[HSE] (11-20)-oriented Bi2Sn2Cu3Au surface (P3m1), film 8.6 angstroms in thickness: calculated band gap E_g = 0.00 eV
[HSE] FeP4, (110) film, ~9 Å thick, outermost P replaced by As: calculated band gap E_g = 1.55 eV